1. hafnium zirconate (Pc, No. 7), W-vacancy pair (W_Hf–V_O), polar orthorhombic phase, Hf and Zr in alternate (001) planes, charge -1, spin 1/2, on the O site with 1 Hf and 2 Zr at a mean 2.11 Å, about C1 symmetry, nucleus: Zr with 6 O at 2.02 to 2.27 Å, 3.1 Å from the atom with the most spin: DD-PBE0 on HSE06 geometries (remark: hardly checked against measurements for such a metal; this charge is never the stable one; the ground state is unsure; the isotropic part is numerically unsure by about 3 MHz; the isotropic part lacks core polarization) ⁹¹Zr isotropic hyperfine coupling constant 3.25 MHz
2. additional Ar atom in a-TiSi, in one cell, at the highest saddle of the easiest endless path, with nearby atoms Ti 2.31, Ti 2.33, Ti 2.38, Ti 2.52, Ti 2.92 Å away, without zero-point energy: PBEsol on rescaled r2SCAN geometries (remark: not checked against measurements; a most stable site has a host atom moved to another place, and a lower one may have been missed; for H in metallic glasses such barriers are mostly above the measured ones; a learned potential made the glass) activation energy for diffusion Qd 3.00 eV
3. wurtzite AlN (P63mc), Be on Al's site next to Mg on Al's site, charge 0, spin 1, about C1 symmetry, nucleus: Al with 4 N at 1.87 to 1.90 Å, 1.89 Å from the atom with the most spin: DD-PBE0 on HSE06 geometries (remark: the isotropic part lacks core polarization) ²⁷Al Fermi contact coupling A_iso -13.7 MHz, axial part b of the aluminum-27 hyperfine interaction (A∥ = A_iso + 2b) 0.55 MHz
4. InP (110) surface, bare before adsorption, with 16.3 × 10¹⁴ Br atoms/cm² adsorbed, 1.47 nm^2 surface supercell: HSE06//r2SCAN+rVV10 (remark: a lower structure may exist; a rebuilt layer, which a real surface needn't reach; r2SCAN+rVV10 missed its lab check on level shifts) vacuum level shift relative to the unmodified surface, referenced to the electrostatic potential deep in the slab 1.55 eV